We ran TM on MgPt2SnSr(100) (#119) (6.5 Å thick film) and found that its density of electronic states g(E) within roughly 0.2 eV on either side of the Fermi level is 0.527 states/eV per atom.
When the (110) surface of Mn4CoAl5 (P4/mmm) (7.8 Å film) is calculated with HSE06, the density of electronic states g(E) within roughly 0.2 eV on either side of the Fermi level is 0.272 states/eV per atom and the largest local spin magnetic moment μ_spin is 4.109 Bohr magnetons.
We ran PBEsol on CoNi2Zn(11-20) (#166) (5.0 Å thick film) and found that its density of electronic states g(E) within roughly 0.2 eV on either side of the Fermi level is 1.215 states/eV per atom, its spin polarization near EF is -66.29 % and its largest local spin magnetic moment μ_spin is 1.923 Bohr magnetons.
We ran PBEsol on CoCu2 (P-6m2) and found that its density of electronic states g(E) within roughly 0.2 eV on either side of the Fermi level is 0.791 states/eV per atom, its spin polarization near EF is -55.89 % and its largest local spin magnetic moment μ_spin is 1.560 Bohr magnetons.
When V2Pt3Zn (P4/mmm) is calculated with BEEF-vdW, the density of electronic states g(E) within roughly 0.2 eV on either side of the Fermi level is 0.631 states/eV per atom.
When CrRh3 (Pm-3m) is calculated with PBEsol, the density of electronic states g(E) within roughly 0.2 eV on either side of the Fermi level is 0.910 states/eV per atom, the average electron speed at the Fermi level is 4.958 10⁵ m/s, the spin polarization near EF is 39.12 % and the largest local spin magnetic moment μ_spin is 1.682 Bohr magnetons.
We ran LDA on the (100) surface of ZrTaSi (P4/nmm) (7.6 Å film) and found that its density of electronic states g(E) within roughly 0.2 eV on either side of the Fermi level is 1.012 states/eV per atom.
When Pd2Si(100) (#129) (9.3 Å thick film) is calculated with TM, the density of electronic states g(E) within roughly 0.2 eV on either side of the Fermi level is 0.279 states/eV per atom.
When a (11-20)-oriented film of CoIn2NiSb2 (thickness ≈ 9 Å, indexed as {110} in the underlying cubic cell, Ag substituted for the outermost Co) is calculated with PBEsol, the density of electronic states g(E) within roughly 0.2 eV on either side of the Fermi level is 0.362 states/eV per atom.
We ran PBEsol on AgAuBaMg(11-20) (#160) (9.5 Å thick film) and found that its density of electronic states g(E) within roughly 0.2 eV on either side of the Fermi level is 0.540 states/eV per atom.
When a (110)-oriented film of AuCuMgY (film thickness ~7 Å) is calculated with HSE06 (remark: doubtful), the density of electronic states g(E) within roughly 0.2 eV on either side of the Fermi level is 0.415 states/eV per atom.
We ran PBEsol on B4ScV(11-20) (#191) (6.0 Å thick film) and found that its density of electronic states g(E) within roughly 0.2 eV on either side of the Fermi level is 0.454 states/eV per atom.
When a (100)-oriented film of La2PdRh2 (approximately 9 Å thick, indexed in the ordered unit cell, with Lu on the outermost La sites) is calculated with PBEsol+U, the density of electronic states g(E) within roughly 0.2 eV on either side of the Fermi level is 0.775 states/eV per atom.
When the (010) surface of CaIr2B2 (Fddd) (9.2 Å film) is calculated with LDA, the density of electronic states g(E) within roughly 0.2 eV on either side of the Fermi level is 0.413 states/eV per atom.
We ran HSE06 on a (110)-oriented film of Ag3Al7 (thickness ≈ 12 Å, indexed as {551} in the underlying cubic cell, Sn substituted for the outermost Al) (remark: doubtful) and found that its density of electronic states g(E) within roughly 0.2 eV on either side of the Fermi level is 0.274 states/eV per atom.
When CoCu3Ni3(11-20) (#160) (3.7 Å thick film) is calculated with r2SCAN, the density of electronic states g(E) within roughly 0.2 eV on either side of the Fermi level is 0.651 states/eV per atom, the spin polarization near EF is -57.71 % and the largest local spin magnetic moment μ_spin is 2.093 Bohr magnetons.